Simulation summary

[DFT-PBEsol] AlIn5Sb6 (P3m1, #156) (remark: without LO-TO splitting): top optical phonon = 298 cm-1
[DFT-PBEsol] Ti3Si (I4/mmm, #139): energy of formation = -0.5 eV/atom
[PET-MAD-S 1.6 (machine-learned potential)] CdNa2Cs2P2 (R-3m, #166): volume = 36 Å³/atom
[DFT-PBEsol] PdMoZr2 (P4/mmm, #123): elastic Debye temperature = 305.1 K
[DFT-PBEsol] Ru5Al (P-62m): density of states within about 0.2 eV of the Fermi level = 1.240 states/eV per atom, Drude plasma energy (mean over directions) = 4.326 eV, Drude plasma energy (in the basal plane) = 4.362 eV, Drude plasma energy (along c) = 4.252 eV, resistivity times mean free path, ρλ (mean over directions) = 8.543 10⁻¹⁶ Ω m², resistivity times mean free path, ρλ (in the basal plane) = 8.606 10⁻¹⁶ Ω m²
[DFT (LDA)] HgCaI2 (R-3m, #166) (remark: without LO-TO splitting): top optical phonon = 224 cm-1
[r2SCAN+rVV10] Bi2Ba3Se6 (R-3m, #166): density = 6.050 g/cm³, mean distance to the nearest neighbour = 3.107 Å, lattice constant a = 4.435 Å, lattice constant c = 63.02 Å, mean distance from the Ba site to its 6 nearest neighbours = 3.243 Å
[PET-OMat-S (machine-learned potential)] Al4InP5 (R3m, #160): elastic constant C44 = 38.52 GPa, Poisson's ratio (Hill average) = 0.263, Vickers hardness (empirical estimate) = 6.558 GPa, longitudinal speed of sound in a polycrystal = 6.867 km/s, transverse speed of sound in a polycrystal = 3.894 km/s, elastic Debye temperature = 460.8 K
[DFT-HSE06] MgSrBa2 (F-43m, #216): volume = 49 Å³/atom
[GAM] Al5Nb3 (Cmmm, #65): bulk modulus = 152 GPa
[DFT-HSE06] LuO3 (Cmcm, #63), +1% (001) biaxial strain: calculated band gap = 0.0 eV
[MACE-MPA-0 (machine-learned potential)] In3Ga5N6As2 (P3m1, #156): volume = 16 Å³/atom